First-principles data

| Formula | Case | Functional | Remark | Separation between the carbon atom and each of its 4 nearest selenium atoms [Å] | k_stretch(C–Se) for the 4 nearest Se atoms [eV/Å²] |
|---|---|---|---|---|---|
| sphalerite ZnSe | C-for-Zn substitution (C_Zn), charge-neutral | PBEsol | from a small supercell, whose images affect the defect strongly | 2.28 | 1.7 |